Simulation summary

LAK on r2SCAN geometries gives an O atom (neighbours Ga at 1.88 Å (which has 3 O), Zn at 2.00 Å (4 O), Zn at 2.07 Å (4 O), In at 2.29 Å (6 O); 2.72 Å from the defect) at an O vacancy (charge +1; the missing O was bonded to 1 In, 1 Ga and 2 Zn; nearest metals Ga at 1.9 Å, Zn at 2.3 Å, In at 2.4 Å, Zn at 2.4 Å and In at 3.6 Å) in glassy InGaZnO₄ (remark: not checked against measurements; a learned potential made the glass; it may ionize in a larger cell; this form is never the stable one in HSE06) an oxygen-17 isotropic hyperfine coupling (HFC) of -95.0 MHz, a smallest-magnitude principal component of the oxygen-17 hyperfine interaction of -84.0 MHz, an intermediate-magnitude principal component of the oxygen-17 hyperfine interaction of -84.0 MHz and a largest-magnitude principal value of the ¹⁷O hyperfine tensor of -118 MHz.
DFT (r2SCAN) gives indium phosphide (InP) (F4̄3m) (in biaxial tension in (100), equal strains in the plane, free along its normal) a volume strain εV at 0.8% in-plane biaxial strain of 0.7 %, a volume strain εV at 2% in-plane biaxial strain of 1.7 %, a volume strain εV at 4% in-plane biaxial strain of 3.2 %, a volume strain εV at 6% in-plane biaxial strain of 4.6 %, a volume strain εV at 8% in-plane biaxial strain of 5.6 % and a volume strain εV at 10% in-plane biaxial strain of 6.4 %.
r2SCAN with half a core hole gives an O atom (neighbours Zn at 2.01 Å (which has 4 O), In at 2.07 Å (4 O), In at 2.20 Å (6 O); 2.69 Å from the defect) at an O vacancy (charge +2; the missing O was bonded to 2 In and 2 Zn; nearest metals Zn at 2.1 Å, In at 2.3 Å, In at 2.5 Å, Zn at 3.0 Å and Zn at 3.1 Å) in a-InZnO (In:Zn = 1:1) (remark: such values missed their lab check; a learned potential made the glass) an O K-edge absorption onset shift relative to the same atom without the defect of -0.35 eV and a centre-of-gravity shift of the O K-edge absorption spectrum with respect to the same atom in the defect-free cell of -0.61 eV.
PBEsol on rescaled r2SCAN geometries gives interstitial F in Ni3Al (Pm-3m) (under 1 bar of F2, if no compound forms) (remark: not checked against measurements; run without spin, though r2SCAN would give the crystal moments) a log10 of the fluorine solubility (atoms per host atom) at 100 °C of -18.9, a log10 of the fluorine solubility (atoms per host atom) at 400 °C of -12.4 and a log10 of the fluorine solubility (atoms per host atom) at 800 °C of -9.3.
transition-state theory on rev-vdW-DF2//r2SCAN+rVV10 predicts that the reaction O-H* + Ti(NMe2)4 → O-Ti(NMe2)3* + HNMe2 (Ti(NMe2)4 = tetrakis(dimethylamido)titanium) at a full inhibitor layer of butanethiol (bound by BuSH + OH* → C4H9S* + H2O; 2.7 per nm²), less one molecule per cell, on non-crystalline TiO₂ with 4.1 surface OH groups per square nanometer (1.46 nm² cell, gas at 10 Pa) (remark: not checked against measurements; one patch of a glass that a learned potential made; with estimated vibrations) has an Arrhenius activation energy of the reaction from the adsorbed state at 250 °C of 0.43 eV, a log10[k(250 °C)/s⁻¹] for the adsorbed precursor state reacting of 8.9, a log10 of the reverse rate constant in s⁻¹ at 250 °C of 7.6 and a decadic logarithm of the reaction probability per incident molecule at 250 °C of -0.1.
scalar-relativistic ωB97M-V predicts that the Na + I system (two neutral atoms in free space) (lowest electronic state found, relative to the separate atoms) (remark: not checked against measurements) has a potential energy of interaction with the atoms 0.2 Å apart of 10335.3 eV, a potential energy of interaction with the atoms 0.25 Å apart of 6373.3 eV, a potential energy of interaction with the atoms 0.3 Å apart of 4236.7 eV, a potential energy of interaction with the atoms 0.35 Å apart of 2958.2 eV, a potential energy of interaction with the atoms 0.4 Å apart of 2104.1 eV and a potential energy of interaction with the atoms 0.45 Å apart of 1520.5 eV.
r2SCAN + Boltzmann transport with a constant mean free path predicts that HfRhGe (Pnma) (r2SCAN structure, axes b < a < c) (remark: this method missed its lab check; the bands' parts of the mean Hall coefficient nearly cancel, so unequal scattering could change even its sign) has a 295 K ordinary Hall coeff. (low field, B along a, − for electrons, + for holes) of -1.18 ×10⁻¹⁰ m³/C, an ordinary RH (B ∥ b, B → 0, 295 K) of 2.04 ×10⁻¹⁰ m³/C, a 295 K low-field ordinary Hall coefficient (B along c, electrons negative, holes positive) of 1.52 ×10⁻¹⁰ m³/C and a directional mean of the ordinary Hall coefficient for ωcτ ≪ 1 at 295 K (RH < 0 for electrons) of 0.792 ×10⁻¹⁰ m³/C.
rev-vdW-DF2 predicts that solid Si3NH9 (SMILES [SiH3]N([SiH3])[SiH3]) (molecular crystal, space group P-1, 2 formula units per primitive cell) (remark: this method missed its lab check on differences between like compounds; this functional's sublimation energies depend on the pseudopotentials) has a sublimation energy excluding zero-point and thermal contributions of 59.5 kJ/mol, an enthalpy change on sublimation at 298 K of 54.2 kJ/mol, a rigid-molecule static sublimation energy (in-crystal molecular geometry) of 59.8 kJ/mol and an energy change on relaxing an isolated molecule from its crystal geometry of -0.2 kJ/mol.
scalar-relativistic r2SCAN gives the Li + Cr system (two neutral atoms in free space) (lowest electronic state found, positive if the Cr end is positive) a dipole moment μ at an interatomic distance of 2.2 Å of -1.68 D.
scalar-relativistic CCSD(T) predicts that the Ru + Cs system (two neutral atoms in free space) (lowest electronic state found, relative to the separate atoms) (remark: not checked against measurements) has a potential energy of interaction with the atoms 2.4 Å apart of -0.519 eV.
DFT (LDA) gives (Al, F) co-substituted perovskite SrTiO₃ (1 Al on Ti sites and 1 F on O sites per 4 formula units) (lowest arrangement found, stress-free, space group P4, pseudocubic axes a ≤ b ≤ c, single domain at 0 K and fixed strain) (remark: the same calculation in r2SCAN+rVV10 missed its lab check; omits the quantum motion that keeps real SrTiO3 non-polar) an εr along b between E = −1 and +1 MV/cm of 78.4, a ΔPb from 0 to 1 MV/cm (E ∥ b) of 6.85 μC cm⁻² and a Wst (1 MV/cm, E ∥ b) of 3.23 J/cm³.
ωB97M-V//ωB97X-D3(BJ) gives the gas-phase dissociative ionization e⁻ + AlMe(hfac) → AlMe⁺ + hfac + 2 e⁻ (hfac: hexafluoroacetylacetonato) (remark: not checked against measurements) a thermochemical onset at 0 K of 12.95 eV.
r2SCAN+rVV10 on r2SCAN geometries gives an extra Cu atom in amorphous ZrSiO4 (charge +2, mean over cells) (remark: not checked against measurements; a learned potential made the glass) a migration barrier over 10 Å from the lowest-energy site of 2.03 eV.
r2SCAN with semicore states predicts that a Zn atom (bonded to 4 O at 1.94 to 2.07 Å) in a-In–Ga–Zn–O with cation ratio In:Ga:Zn = 2:1:1 (defect-free, quenched sample 5) (remark: such values missed their lab check; a learned potential made the glass) has a ⁶⁷Zn NQCC (C_Q) of 18.9 MHz.
PBE0-D3(BJ)//ωB97X-D3(BJ) predicts that the gas-phase dissociative ionization e⁻ + GaMeBr → GaMe + Br⁺ + 2 e⁻ (remark: not checked against measurements) has a thermochemical onset at 0 K of 14.24 eV.
DFT (r2SCAN) predicts that La on Hf's site in monoclinic HfO2 (P21/c) (charge -1) has a d(La–O) to the closest O atom of 2.23 Å, a bond-stretching force constant k between La and its nearest O neighbor of 8.1 eV/Å², an interatomic distance r_La–O (2nd nearest O) of 2.25 Å, a La–O stretching force constant for the 2nd nearest O atom of 6.9 eV/Å², a separation between lanthanum and its 3rd closest neighbouring oxygen atom of 2.31 Å and a La–O bond-stretching force constant k (3rd closest O atom) of 6.2 eV/Å².
RPBE//rev-vdW-DF2 gives Si₃H₈* dissociation to SiH₃SiH₂SiH₂* + H* over the Ru/Si-terminated CsCl-type RuSi(110) slab (remark: not checked against measurements; an adsorbate has partly split) a ΔEr (each adsorbed species calculated separately) of 0.15 eV.
PBE0-D3(BJ)//ωB97X-D3(BJ) predicts that the gas-phase dissociative ionization e⁻ + Si(OtBu) → Si + OtBu⁺ (rearranged) + 2 e⁻ (remark: not checked against measurements) has a thermochemical onset at 0 K of 10.38 eV.
r2SCAN+rVV10//rev-vdW-DF2 gives the deposition of Mo(s) from MoOCl₄(g) and 1/2 CH₃CH(CH₃)OH(g), releasing 3/2 CO(g) and 4 HCl(g) (remark: this method missed its lab check, putting depositions too far uphill) a ΔEel for the reaction of 4.11 eV, a reaction Gibbs energy at 200 °C with all gaseous species at partial pressures of 1 bar of 0.96 eV, a reaction Gibbs energy at 300 °C with all gaseous species at partial pressures of 1 bar of 0.40 eV and a reaction Gibbs energy at 400 °C with all gaseous species at partial pressures of 1 bar of -0.16 eV.
PBEsol + defect scattering theory gives substitutional indium on the aluminum site (InAl) in copper dialuminide (CuAl₂) (I4/mcm) (remark: not checked against measurements) a direction-averaged residual resistivity per atomic percent in the dilute limit of 0.518 μΩ cm per at.%.
DFT (r2SCAN) predicts that an O atom (bonded to 2 In and 1 Ga at 1.82 to 2.13 Å) in a-In–Ga–Zn–O with cation ratio In:Ga:Zn = 2:2:1 (defect-free, quenched sample 1) (remark: such values missed their lab check; a learned potential made the glass) has a ¹⁷O QCC (C_Q) of 5.05 MHz and a η (EFG) of 0.42.
r2SCAN+rVV10 predicts that an MFM capacitor at 0 V (ferroelectric: tetragonal P4mm BaTiO₃ (001), both electrodes: Al (001)) (17 cation planes thick, ending in BaO, fcc Al strained to fit the film, abrupt single-domain model, at the interface that the polarization points toward) (remark: not checked against measurements; an electrode reconstructed) has a distance between the film's outermost cation plane and the first electrode plane of 2.82 Å, a buckling of the first electrode layer of 1.01 Å, an areal charge density σ of the nearer electrode half from Bader analysis of 3.35 e/nm², a mean Bader charge q_Bader of the film's outermost O of -1.58 e and a height of the film's outermost O atom relative to its last cation plane of 0.53 Å.
a collision-limit estimate on ωB97M-V//PBE0-D3(BJ) predicts that the gas-phase reaction SiH2Et2 → SiHEt2 + H (remark: not checked against measurements) has a maximum possible log10 k∞ at 200 °C, k∞ in s⁻¹ of -26.4, a maximum possible log10 k∞ at 300 °C, k∞ in s⁻¹ of -18.8 and a maximum possible log10 k∞ at 400 °C, k∞ in s⁻¹ of -13.5.
a collision-limit estimate on ωB97M(2)//PBE0-D3(BJ) predicts that the gas-phase reaction Hf(nPr)(OMe)3 → Hf(OMe)3 + nPr (remark: not checked against measurements) has a maximum possible log10 k∞ at 200 °C, k∞ in s⁻¹ of -12.2, a maximum possible log10 k∞ at 300 °C, k∞ in s⁻¹ of -6.3 and a maximum possible log10 k∞ at 400 °C, k∞ in s⁻¹ of -2.2.